Compound  Space group  System  Method  Remark  Result
D022 Al3Nb  I4/mmm  averaged over orientations, single crystal with fully diffuse surfaces, D022 structure  RPBE + a Boltzmann size-effect model  not checked against measurements; its bulk resistivity comes from a calculation that missed its lab check  resistivity of a 5 nm wide square wire at 295 K 186 μΩ cm; resistivity of a 10 nm wide square wire at 295 K 109 μΩ cm; resistivity of a 20 nm wide square wire at 295 K 68.6 μΩ cm; resistivity of a 50 nm wide square wire at 295 K 42.9 μΩ cm
boron arsenide (BAs)  F-43m, no. 216  (111) nanotwin three interplanar spacings thick, both faces together  PBEsol on r2SCAN geometries  not checked against measurements  planar fault energy 0.8 mJ/m²
Ru(0001) + 11.9 Br/nm² (adsorbed on the bare surface)  -  reaction Br(g) → Br(surface), 0.76 nm² cell  rev-vdW-DF2//r2SCAN+rVV10  r2SCAN+rVV10 missed its lab check; a rebuilt layer, which a real surface needn't reach  average reaction energy from zero to this coverage -2.63 eV
Σ17 (223)[1-10] symmetric tilt grain boundary in rock-salt TaC  -  -  PBEsol + Landauer transport  the same calculation in r2SCAN missed its lab check on pure metals' clean boundaries  specific resistance 1.20 fΩ m²; mean electron reflectance 57.6 %; area-normalized Landauer conductance 0.4779 ×10¹⁵ S/m²
amorphous SiO2 with 4.1 OH per nm²  -  reaction O-H* + MoCl5 → O-MoCl4* + HCl at a full inhibitor layer of phenylphosphonic acid (bound by PhPO3H2 + OH* → PC6H6O3* + H2O; 3.4 per nm²), 1.45 nm² cell  r2SCAN+rVV10  not checked against measurements; from a constrained structure, not a true saddle; one patch of a glass that a learned potential made; the slab has a lower form  transition-state energy relative to the separated reactants 3.56 eV; energy barrier with respect to the adsorbed state 4.19 eV; transition-state energy difference between the inhibited and uninhibited surfaces (inhibited − uninhibited, each at its best site) 3.98 eV
amorphous In-Ga-Zn oxide (In:Ga:Zn = 2:1:3)  -  In atom (bonded to 4 O; to 5 O without the defect; 2.53 Å from the defect) at an O vacancy holding two H (charge +2; as one H on metal and a hydroxyl; the missing O was bonded to 1 In and 3 Zn; nearest metals Zn at 1.7 Å, Zn at 2.2 Å, Zn at 2.2 Å, In at 2.5 Å and Zn at 3.0 Å)  r²SCAN  such values missed their lab check, which had only other elements; a learned potential made the glass  ¹¹⁵In C_Q 435 MHz; EFG asymmetry parameter η 0.78
YCu4In  F-43m, no. 216  r2SCAN structure  r²SCAN  its Fermi surface is small, so slight doping could change this greatly  average Fermi velocity 4.34 ×10⁵ m/s
reaction Ti(CH3CH(CH3)O)4(g) + 3 Al(CH3)3(g) → Al3Ti(s) + 4 CH3C(CH3)O(g) + 3 CH3CCH(g) + 19/2 H2(g)  -  -  RPBE//rev-vdW-DF2  this method missed its lab check, putting depositions too far uphill  electronic energy change of the reaction, ΔE 12.98 eV; reaction free energy at 200 °C with each gas at 1 bar 3.65 eV; reaction free energy at 300 °C with each gas at 1 bar 2.11 eV; reaction free energy at 400 °C with each gas at 1 bar 0.56 eV